First-principles data

Calculations on O2 on Os(0001) precovered with 1/2 ML O with PET-MAD (a learned potential) yield a O2 dissociation barrier of 0.00 eV and a O2 dissociative adsorption energy of -5.42 eV.
With MP2 (PySCF), we obtain for the BCl insertion step at the H3C–SiH3 bond an insertion barrier of 87.23 kJ/mol, a reaction energy of -259.09 kJ/mol and a singlet-triplet gap of the attacker of 217.95 kJ/mol.
With PET-MAD (a learned potential), we obtain for O hopping along O-Si⁴⁺-CH2(for O) in amorphous SiO2, model A (around 79: Si-O-Si 137° and 138°) an energy change in the hop of -3.89 eV and a migration barrier of 1.38 eV.
Calculations on a Σ11(332) grain boundary in Cu with C in hole 1 and S in hole 2 and C for its roomy atom and S for its tight atom with PET-MAD (a learned potential) yield a segregation energy per defect of -0.678 eV, a boundary energy of -0.683 J/m² and an excess volume of 1.91 Å.